According to GGA-PBEsol, trigonal PbLi6Si2 in P-3m1, No. 164 has a net magnetic moment of 0.00 μB per atom.

At the r2SCAN+rVV10, from the optical spectrum level, rhombohedral Zr2CBi2 in R-3m, No. 166 shows a plasma energy of the free electrons of 5.40 eV.

At the r2SCAN, averaged at 300 K level, rhombohedral InBi2Se4I in R3m, No. 160 shows a mean hole mass of 1.87 mₑ.

According to r²SCAN, rhombohedral BiSnNi3S2 in R-3m, No. 166 has a net magnetic moment of 0.00 μB per atom.